Computed values

β-SiC, point defect Ir$_{Si}$, 3C polytype, charge 0, spin 1/2, about Cs symmetry, nucleus: C with 3 Si at 1.87 to 1.91 Å and 1 Ir at 1.99 Å, 1.99 Å from the atom with the most spin, mean of 2 alike | PBEsol on HSE06 geometries (remark: probably depends on the cell's size) | ¹³C Fermi contact term a -0.59 MHz | anisotropic ¹³C HFC A$_{aniso}$ (A∥ = A$_{iso}$ + 2A_aniso) 3.11 MHz | spin-up minus spin-down electron count in the atom's Voronoi cell 0.034 electrons